Simulation summary

low-density amorphous InGaZnO4 (4.75 g/cm³), O atom (bonded to 2 Ga and 1 Zn; 3.84 Å from the defect) at interstitial H (charge +1; as a hydroxyl; nearest metals Zn at 2.6 Å, Zn at 2.6 Å and In at 3.1 Å) by HSE06 on r2SCAN geometries (remark: such values missed their lab check; a learned potential made the glass) -> ¹⁷O quadrupole coupling constant (C_Q) 4.93 MHz
a Si vacancy with added 3 H near the interface of HfO2/SiO2 on Si0.75Ge0.25(001) strained to Si, 3.1 Å into the Si0.75Ge0.25 from interface 1, the upper (001) face of Si0.75Ge0.25 against SiO2 by r²SCAN (remark: one site in one model; the defect moves or rebonds away from this site; an unsure charge correction; not checked against measurements) -> binding energy (positive if bound) relative to 3 free H atoms (Fermi level at the VBM of Si0.75Ge0.25) 6.29 eV, binding energy (positive if bound) relative to 3 free H atoms (Fermi level at mid-gap of Si0.75Ge0.25) 5.15 eV, binding energy (positive if bound) relative to 3 free H atoms (Fermi level at the CBM of Si0.75Ge0.25) 4.10 eV
tetragonal HfAl3 (space group I4/mmm), V_Al center, site of multiplicity 4 and symmetry -4m2, D022 structure by RPBE + dilute-defect thermodynamics with r2SCAN vibrations (remark: the same calculation in r2SCAN missed its lab check on diffusion in compounds) -> log10 of the equilibrium defect concentration per lattice site at 400 °C in the stoichiometric crystal -17.5, base-10 logarithm of the equilibrium number of defects per lattice site at 400 °C in off-stoichiometric material with 0.2 at.% excess aluminum -20.1, base-10 logarithm of the equilibrium number of defects per lattice site at 400 °C in off-stoichiometric material with 0.2 at.% excess hafnium -16.1
hydroxylated α-cristobalite SiO2(101) (single silanols, 4.9 OH/nm²), Cl atom (in Cl2MoO; bonded to Mo) of the adsorbed product of the step O-MoOCl3* + H → O-MoOCl2* + HCl (earlier: MoOCl4 binds at O-H and loses Cl as HCl), coverage 0.61 per nm² by HSE06 ΔSCF on r2SCAN+rVV10 geometries (remark: its lab check passed, but had no case like this; the product may have lower forms) -> Cl 2p3/2 binding energy (referenced to the vacuum level of the adsorbate-free surface, calibrated to one measured line) 204.42 eV
pristine C54-TiSi2(001), reaction Hf(NMe2)4 → C8H23HfN4* + H* (by C-H scission; Hf(NMe2)4 = tetrakis(dimethylamido)hafnium) at a full inhibitor layer of 3-hexyne (bound by hexyne → C6H9* + H*; 2.6 per nm²), 1.57 nm² cell, gas at 10 Pa by transition-state theory on r2SCAN+rVV10 (remark: not checked against measurements; a product has no bond to the surface, and might desorb; the slab has a lower form; with estimated vibrations) -> common logarithm of the rate coefficient for the reverse process (per second) at 250 °C 7.3
one extra H2O molecule (intact or dissociated into two OH groups) in amorphous In-Ga-Zn-O (In:Ga:Zn = 3:2:1), at a site beside a void where it rests at charge 0 as two hydroxyls, with O bonded to Ga at 1.85 Å, In at 2.07 Å, and O bonded to Ga at 1.98 Å, In at 2.22 Å, In at 2.53 Å, Fermi level at the conduction band minimum, against water vapour by HISS (remark: a learned potential made the glass; not checked against measurements, and a related check on crystals missed; without dispersion; one site in one model) -> charged-state formation energy (q = 0) -0.60 eV
cubic Cu2O (space group Pn-3m), F_O center by r2SCAN with HSE06 band edges (remark: a charge may not be stable; this method missed its lab check) -> highest stable charge q 1 e
t-ZrO2 (001) slab in vacuum (P42/nmc, 6 cation layers), indexed on a 3.6 × 3.6 × 5.2 Å cell, with 4 H2O taken up on each face per 26 Å² cell by r2SCAN+rVV10 (remark: not checked against measurements; it may have no barrier to the lower form; only metastable) -> average cation Bader charge in cation layer 1 from the surface (averaged over both surfaces) 2.68 e, average cation Bader charge in cation layer 2 from the surface (averaged over both surfaces) 2.69 e, average cation Bader charge in cation layer 3 from the surface (averaged over both surfaces) 2.69 e
interstitial C atom close to the interface between SiO2 and 4H-SiC(1-100), 0.2 Å into the 4H-SiC from interface 1, bonded to 1 C + 1 O at charge +2, bonded to 1 C + 1 O + 1 Si at charge -4, Fermi level at the VBM of 4H-SiC, against graphite by r²SCAN (remark: one site in one model; includes a wider rearrangement of the stack; probably a metastable form; its depth differs with its charge; not checked against measurements) -> ΔHf (q = +1) 1.21 eV
La/W co-substituted Pca2₁ HfO2 (La on 12.5% of cation sites, W on 6.25% of cation sites), stress-free, one quasi-random Hf26La4W2O64 cell, uniform polarization reversal with the polar and spacer layers swapping roles by LDA (remark: not checked against measurements) -> E_reversed − E_initial (dopants fixed in place) 14.0 meV per formula unit, half of the polarisation reversal 2P_s along the c-axis 49.1 μC/cm2
reaction Ir(Me-amd)(CO)2* + H* → Ir(CO)2* + HMe-amd* on Ir(111), HMe-amd: N,N'-dimethylacetamidine, Me-amd: N,N'-dimethylacetamidinate by rev-vdW-DF2 (remark: DFT didn't follow the whole path) -> Ir-N bond length in the transition state (breaking bond) 2.15 Å, N–H distance in the transition state, forming bond 2.60 Å, magnitude of the imaginary vibrational wavenumber at the saddle point, slab kept rigid 119 cm⁻¹, net Bader charge of the adsorbate at the transition state -0.10 e, ZPVE correction to the forward barrier height 0.04 eV
Mo3Al (space group Pm-3n), free-standing 0.93 nm thick (100) film, 7 atomic layers, both faces Al/Mo-terminated, 300 K, current along the less conductive in-plane <100> axis, by projection on atomic spheres by r²SCAN -> layer-resolved ballistic conductance fraction (layer 1 from the top, mixed Al–Mo plane) 22.0 %, layer-resolved ballistic conductance fraction (layer 2 from the top, Mo plane) 11.9 %, layer-resolved ballistic conductance fraction (layer 3 from the top, mixed Al–Mo plane) 14.7 %, layer-resolved ballistic conductance fraction (layer 4 from the top, Mo plane) 7.6 %, layer-resolved ballistic conductance fraction (layer 5 from the top, mixed Al–Mo plane) 10.3 %, layer-resolved ballistic conductance fraction (layer 6 from the top, Mo plane) 6.3 %
adsorbate-free cubic-phase TaN(100) with structural distortion, surface Ta atom (bonded to 5 N, and to Cl of the adsorbate; 0.6 Å below the adsorbate-free surface's top heavy atom; one of 2 alike) beside intact adsorbed AlCl3, coverage 0.65 per nm² by PBEsol ΔSCF on r2SCAN+rVV10 geometries (remark: its lab check passed, but had no case like this; the thin slab distorts; the surface is metastable, as it has a lower form; the slab is probably too thin, so it may be 0.4 eV off; its calibration, in a metal, may not carry over) -> EB(Ta 4f7/2) (EF = 0, calibrated to one experimental line) 23.76 eV
the gas-phase reaction MoBr3 → MoBr2 + Br by PBE0-D3(BJ) -> interatomic distance from molybdenum to the bromine atom of the leaving ligand in the reactant 2.381 Å, overall Wiberg-Mayer bond order between the leaving ligand and the rest of the complex 1.00, relaxed bond stiffness (inverse compliance) of the bond being cleaved 226 N/m, total Bader charge of the departing ligand in the reactant complex -0.46 e, bond snapping energy (electronic, unrelaxed fragments) 340 kJ mol⁻¹
tetragonal BaTiO3(001) film (space group P4mm) between two short-circuited SrO-terminated SrRuO3(001) electrodes, 17 cation planes thick, ending in TiO2, at -1% biaxial strain, cubic perovskite SrRuO3 strained to fit the film, abrupt single-domain model, at the interface that the polarization points toward by r2SCAN+rVV10 (remark: not checked against measurements) -> areal density of Ti(film)–Sr(electrode) contacts 26.0 per nm², d_min(Ti_film–Sr_electrode) 3.38 Å, average Ti(film)–Sr(electrode) contact distance 3.38 Å, areal density of Ba(film)–Sr(electrode) contacts 6.5 per nm², d_min(Ba_film–Sr_electrode) 4.01 Å, average Ba(film)–Sr(electrode) contact distance 4.01 Å
elementary step SiBr* + H* → HBr* + Si* on tetragonal WSi2(112) with Si termination by rev-vdW-DF2 -> Si-Br bond length in the transition state (breaking bond) 3.27 Å, Br–H distance in the transition state, forming bond 1.73 Å, magnitude of the imaginary vibrational wavenumber at the saddle point, slab kept rigid 180 cm⁻¹, net Bader charge of the adsorbate at the transition state -0.32 e, ZPVE correction to the forward barrier height -0.13 eV
amorphous Al2O3 with 7.2 OH per nm², reaction [C6H5S]* + MoO2Cl2 → Cl* + [C6H5S]MoO2Cl at a full inhibitor layer of benzenethiol (bound by PhSH + OH* → C6H5S* + H2O; 2.7 per nm²), less one molecule per cell,, 1.11 nm² cell by HSE06-D3(BJ)//r2SCAN+rVV10 (remark: not checked against measurements; one patch of a glass that a learned potential made; the slab has a lower form) -> E(adsorbed products) − E(separated reactants) -1.15 eV, reaction energy from the separated reactants to the separated products -0.12 eV
Er-doped wurtzite GaN with Er on 8.33% of cation sites, stress-free, one quasi-random Ga44Er4N48 cell, uniform polarization reversal through the layered hexagonal structure by LDA (remark: the same calculation in r2SCAN+rVV10 missed its lab check; real films switch at far lower fields) -> homogeneous-switching coercive field from the path's steepest slope, forward 36.2 MV/cm, intrinsic Ec from the steepest slope of the path (backward) 36.3 MV/cm
C (space group Fd-3m), twin lamella three spacings thick on (111), both faces together by r²SCAN -> expansion normal to the fault plane 0.056 Å
an adlayer of NO on Mo/Si-terminated tetragonal MoSi2(110), 1.25 nm² cell by rev-vdW-DF2 (remark: not checked against measurements; the surface itself rearranges) -> average binding energy per adsorbate at 12.0 per nm², with negative meaning bound -1.73 eV
gaseous Pd(allyl)(NH2), name: (allyl)(amido)palladium by ωB97X-D3(BJ) -> zero point energy (ZPE) 2.639 eV
gas-phase dissociative electron attachment e⁻ + MoCpH(CO) → MoCp(CO)⁻ + H by r2SCAN-D4//ωB97X-D3(BJ) (remark: not checked against measurements; a ground state's spin is unsure) -> thermochemical threshold at 0 K 1.78 eV
thermal ALD of RhSi on Si-terminated MnP-type RhSi(011) (axes b < a < c) from [RhCl(CO)2]2, then Si3H8, doses: 10 Pa for 2 s then 100 Pa for 10 s, with 5 s purges by a mean-field microkinetic model on rev-vdW-DF2 (worse than guessing on published processes) (remark: this model missed its lab check; growth from the precursor alone may be false; the model has no sink for the precursor's carbon, so any that stays limits growth; some by-products' volatility is assumed; saturation is unsure, as dense layers rebuild the surface; self-limited growth; the amount may depend on the film's assumed reach) -> net growth per cycle of rhodium at a deposition temperature of 300 °C 26 atoms/nm², net growth per cycle of silicon at a deposition temperature of 300 °C 35 atoms/nm²
substitutional Hf at a site 1.2 Å below the Cu(110) surface by BEEF-vdW on rescaled rev-vdW-DF2 geometries (remark: the same calculation in rev-vdW-DF2 missed its lab check on pure metals) -> E_f(Hf_Cu) with respect to solid Hf and Cu 0.19 eV, energy of segregation from the corresponding site 3.7 Å deep to this site (negative if favorable) -0.17 eV
amorphous Ga-Zn mixed oxide with a molar Ga-to-Zn ratio of 1:5, O atom (neighbours Zn at 1.94 Å (which has 3 O), Zn at 2.01 Å (5 O), Zn at 2.01 Å (4 O), Zn at 2.06 Å (4 O); 2.79 Å from the defect) at an O vacancy (charge +1; the missing O was bonded to 4 Zn; nearest metals Zn at 1.8 Å, Zn at 1.9 Å, Zn at 2.4 Å, Zn at 3.0 Å and Zn at 3.1 Å) by HSE06 on r2SCAN geometries (remark: not checked against measurements; a learned potential made the glass; this form is never the stable one in HSE06) -> A_iso(¹⁷O) -41.8 MHz, ¹⁷O hyperfine coupling Axx (smallest-magnitude principal value) -32.9 MHz, ¹⁷O hyperfine principal value (intermediate in magnitude) -33.3 MHz, ¹⁷O hyperfine principal value (largest in magnitude) -59.3 MHz
Pca2₁ Hf0.5Zr0.5O2 with 18.8% Cr on cation sites, compensated by vacancies on 4.69% of O sites, stress-free, one quasi-random Hf13Zr13Cr6O61 cell by r²SCAN (remark: not checked against measurements) -> average ion-clamped dielectric constant ε∞ 4.96
vacancy-compensated Pb-doped Hf0.5Zr0.5O2 (monoclinic, P21/c) with 6.25% Pb on cation sites and 3.12% vacancies on O sites, stress-free, one quasi-random Hf15Zr15Pb2O62 cell by LDA (remark: not checked against measurements) -> computed E_gap (counting any defect levels) 2.87 eV
oxidation of the Si–Ge bond in Si(GeH3)(OH)2-GeH3 (a cluster model of SiGe) by aqueous H2O2 in the presence of HF, 3 further explicit waters, etchant at 1 mol/L, its parts already together, multistep oxidation by LC-ωPBE-D3(BJ)/SMD//B3LYP-D4 (remark: this method missed its lab check; ωB97M-V's barriers for Ge and SiGe are far above those from measured etch rates) -> Gibbs free energy barrier at 25 °C (largest rise from the reactants or any preceding minimum) 111.0 kJ mol⁻¹, base-10 logarithm of the per-bond Eyring rate in s⁻¹ at 25 °C and a pre-associated etchant concentration of 1 mol L⁻¹ -6.7
ionizing collision of an electron with a free LaBr2(NH2) molecule producing LaBr(NH2) + Br⁺ + 2e by r2SCAN-D4//ωB97X-D3(BJ) (remark: not checked against measurements) -> thermochemical threshold at 0 K 16.58 eV
metathesis reaction SiH(CH3)3 + BH3 → SiH2(CH3)2 + BH2CH3 in the gas phase by ωB97X-D3(BJ) -> distance between the Si and C atoms of the reacting bond in the first reactant 1.87 Å, Mayer bond order of the reacting Si-C bond in the first reactant 1.11, Si Hirshfeld charge (first reactant) 0.36 e, length of the reacting B–H bond in the second reactant 1.20 Å, B–H Mayer bond order in the second reactant (reacting bond) 0.98, net atomic charge of B in the second reactant from Hirshfeld analysis 0.18 e
the reaction CH3CH2OH* → CH2CH2OH* + H* on Mo(110) by optB88-vdW//rev-vdW-DF2 (remark: not checked against measurements) -> reaction energy with each species adsorbed separately -0.47 eV
an adlayer of MeCp on Si-terminated PtSi(011) (axes b < a < c), 1.58 nm² cell by RPBE//rev-vdW-DF2 (remark: not checked against measurements) -> average formation energy per adsorbed species at 0.6 per square nanometre, relative to CH4 and H2 in the gas phase 6.80 eV, average formation energy per adsorbed species at 1.3 per square nanometre, relative to CH4 and H2 in the gas phase 6.85 eV, average formation energy per adsorbed species at 1.9 per square nanometre, relative to CH4 and H2 in the gas phase 6.90 eV, average formation energy per adsorbed species at 2.5 per square nanometre, relative to CH4 and H2 in the gas phase 6.96 eV, average formation energy per adsorbed species at 3.2 per square nanometre, relative to CH4 and H2 in the gas phase 7.12 eV, average formation energy per adsorbed species at 5.1 per square nanometre, relative to CH4 and H2 in the gas phase 7.64 eV